Calculated properties

According to r2SCAN+rVV10, C4H14N2O6P2Zn2 (P21/c) has an elastic constant (C46) of 0.7 GPa.
According to DFT (r2SCAN), Sr₂Ni₂Ge₂N (C2/m) has an elastic constant (C46) of 10.3 GPa.
According to r2SCAN+rVV10, CaB₅O₈(OH)·H₂O (P2₁/c) has an elastic constant (C46) of 9.8 GPa.
At the DFT (r2SCAN) level, VMn₃Ru₄ (Pmmm) shows an elastic constant (C44) of 83.7 GPa, an elastic constant (C55) of 141 GPa and an elastic constant (C66) of 145 GPa.
According to DFT (r2SCAN), Ag₃SbF₁₂ (P1̄) has an elastic constant (C11) of 32.4 GPa, an elastic constant (C12) of 27.2 GPa, an elastic constant (C13) of 1.9 GPa, an elastic constant (C22) of 46.4 GPa, an elastic constant (C23) of 7.4 GPa and an elastic constant (C33) of 67.9 GPa.
At the DFT (r2SCAN) level, LaMnB₄ (Pbam) shows an elastic constant (C11) of 409 GPa, an elastic constant (C12) of 27.0 GPa, an elastic constant (C13) of 78.4 GPa, an elastic constant (C22) of 383 GPa, an elastic constant (C23) of 80.2 GPa and an elastic constant (C33) of 252 GPa.
At the DFT (r2SCAN) level, Pd6In2As (P-62m) shows an elastic constant (C11) of 196 GPa, an elastic constant (C12) of 135 GPa, an elastic constant (C13) of 131 GPa, an elastic constant (C33) of 138 GPa and an elastic constant (C44) of 58.8 GPa.
At the r2SCAN+U level, FeVO₄ (iron vanadate) (Cmcm) shows an elastic constant (C11) of 253 GPa, an elastic constant (C12) of 85.7 GPa, an elastic constant (C13) of 74.2 GPa, an elastic constant (C22) of 136 GPa, an elastic constant (C23) of 47.4 GPa and an elastic constant (C33) of 155 GPa.